First-principles data

| Crystal | Symmetry | Theory | Formation energy [eV per atom] |
|---|---|---|---|
| Zr6Ga2P | P-62m | r²SCAN | -0.79 |